Computed values

monoclinic BaFePoO6 (C2, No. 5) | r2SCAN+U | net magnetic moment μ: 0.44 μB/atom
monoclinic Sc4SiSe3 (P2/c, No. 13) | DFT-r2SCAN | G: 53.8 GPa | elastic modulus (E): 133 GPa | Poisson ratio (ν): 0.23 | ρ: 4.50 g/cm^3 | bulk modulus −V(∂P/∂V): 82.5 GPa | universal anisotropy index A^U: 0.42
hexagonal Zr4AlC3 (P63/mmc, No. 194) | DFT-r2SCAN | average interband ε₂ between 800 and 2500 nm: 24
hexagonal PrAuSn (P63mc, No. 186) | DFT-r2SCAN | electronic density of states at the Fermi level N(E_F): 0.15 per eV per atom
cubic Ba2LuAuO6 (Fm-3m, No. 225) | DFT-r2SCAN | 5p-projected electron count per Ba site in the occupied bands: 5.9 | occupied Ba 5p band centre relative to the VBM: -10.35 eV | 5d-projected electron count per Lu site in the occupied bands: 1.4 | occupied Lu 5d band centre relative to the VBM: -2.61 eV | 4f-projected electron count per Lu site in the occupied bands: 14 | occupied Lu 4f band centre relative to the VBM: -1.85 eV
tetragonal MnCoSn4 (I422, No. 97) | DFT-r2SCAN | electronic density of states at the Fermi level N(E_F): 0.26 per eV per atom
triclinic LaY3Mo4O14 (P-1, No. 2) | r2SCAN+U | effective valence band density of states (300 K): 1e+20 cm^-3 | VB1–VB2 splitting in the spin channel of the VBM: 0.14 eV | separation of the valence-band edges of the two spin channels: 2.04 eV
cubic HgIn2Bi (Fm-3m, No. 225) | r2SCAN+rVV10 | real part of the dielectric function at 633 nm: 7.3 | dielectric loss factor ε″ at 633 nm wavelength: 49
orthorhombic Cs3TlO2 (Pmmn, No. 59) | r2SCAN+rVV10 | 5p-projected electron count per Cs site in the occupied bands: 5.9 | occupied Cs 5p band centre relative to the VBM: -8.51 eV | 6s-projected electron count per Tl site in the occupied bands: 1.6 | occupied Tl 6s band centre relative to the VBM: -4.67 eV | 6p-projected electron count per Tl site in the occupied bands: 1.2 | occupied Tl 6p band centre relative to the VBM: -1.45 eV
Sr5Ga5Sn (P-6m2) | DFT-r2SCAN (remark: metallic, and in good metals electrons carry most of the heat) | B/G ratio: 1.67 | longitudinal acoustic velocity: 3.79 km s⁻¹ | speed of sound (transverse waves): 2.18 km s⁻¹ | average sound speed v_avg: 2.43 km s⁻¹ | Debye temperature T_D: 239 K | glass limit of κ_lat: 0.50 W/m·K
Hf2Ru5GaSi2 (P4/mbm) | DFT-r2SCAN | modulus of the gallium nuclear quadrupole coupling e²Qq/h: 14.7 MHz | highest ν_NQR(Ga): 7.35 MHz | EFG V_zz (Si): 0.85 ×10²¹ V/m² | Si-site field-gradient asymmetry parameter: 0.42
hexagonal HfCo6P4 (P-6m2, No. 187) | DFT-r2SCAN | computed energy gap: 0.00 eV
orthorhombic Mg2VGa3 (Cmcm, No. 63) | DFT-r2SCAN | Drude plasma frequency: 3.18 eV | √⟨v_F²⟩: 4.21 ×10⁵ m/s | resistivity–mean free path product (ρλ): 22.6 ×10⁻¹⁶ Ω m² | lowest free-carrier plasma energy: 2.02 eV | plasma frequency along the direction where it is highest: 4.39 eV | best-axis ρλ: 13.2 ×10⁻¹⁶ Ω m²
CuFeBr4 (I-4) | r2SCAN+U+rVV10 | mean Bader basin volume V_Bader of Cu: 15.0 Å^3 | mean Bader basin volume V_Bader of Fe: 12.7 Å^3 | mean Bader basin volume V_Bader of Br: 34.7 Å^3
orthorhombic La3GaTe2 (Fddd, No. 70) | r2SCAN+rVV10 | Fermi-level DOS including spin-orbit effects: 0.29 per eV per atom
orthorhombic C3H8ON2 (P21212, No. 18) | r2SCAN+rVV10 shifted to the HSE06 gap | long-wavelength index of refraction: 1.58 | ε_∞: 2.48 | real part of the complex refractive index at 589 nm: 1.59 | Δn (long-wavelength limit): 0.060 | birefringence at 589 nm: 0.060 | ν_d: 55